DFT results

orthorhombic CdGdRbTe3 in Cmcm, #63 | HSE06 | calculated E_g: 2.22 eV
monoclinic MgPdZn11 in C2/m, #12 | r2SCAN | 450 nm reflectance: 75 % | 550 nm reflectance: 75 % | 633 nm reflectance: 76 % | 650 nm reflectance: 77 %
triclinic C3H8N10O4 in P-1, #2 | r²SCAN+rVV10 | E above hull: 493 meV atom⁻¹ | E_coh per atom: 4.12 eV atom⁻¹ | ρ_calc: 1.81 g/cm^3
orthorhombic La4O2S12Ti5 in Amm2, #38 | r2SCAN | 2p-projected electron count per O site in the occupied bands: 4.8 | centre of gravity of the occupied O 2p states with respect to the top of the valence band: -5.51 eV | 3p-projected electron count per S site in the occupied bands: 4.6 | centre of gravity of the occupied S 3p states with respect to the top of the valence band: -3.50 eV